First-principles data

* GaP (F-43m), Si on Ga's site at the P core of the perfect 60° dislocation, Burgers vector 1/2⟨110⟩, line along ⟨110⟩, glide plane (111), core structure: glide set, with a 5/7 ring and a single period, one defect per 15.4 Å of line: r2SCAN nearest-neighbor distance of Si in bulk, q = +1 2.29 Å, Lowdin charge of Si, bulk defect in charge state +1 0.47 e
* cubic carbon (Fd-3m), substitutional Si on the C site at the interstitial-type Frank partial dislocation, Burgers vector 1/3⟨111⟩, line along ⟨110⟩, fault plane (111), core structure: 5/7 ring, with every atom fourfold, one defect per 10.1 Å of line: r2SCAN Si nearest-neighbour distance at the dislocation core (q = 0) 1.73 Å, Löwdin atomic charge of Si at the dislocation core (defect charge state 0) 1.20 e, separation between the most favourable binding site and the centre of the dislocation core in charge state 0 1.5 Å, percentage excess in Voronoi volume, in the pristine core, at its preferred site in charge state 0 11.5 %
* cubic gallium(III) antimonide (F-43m), silicon on the gallium sublattice at the Sb-core 30° Shockley partial dislocation, Burgers vector 1/6⟨112⟩, line along ⟨110⟩, glide plane (111), core structure: glide set, with its core atoms paired along the line, one defect per 17.3 Å of line: r2SCAN Si nearest-neighbour distance at the dislocation core (q = +1) 2.58 Å, Löwdin atomic charge of Si at the dislocation core (defect charge state +1) 0.02 e, separation between the most favourable binding site and the centre of the dislocation core in charge state +1 7.4 Å, percentage excess in Voronoi volume, in the pristine core, at its preferred site in charge state +1 -2.6 %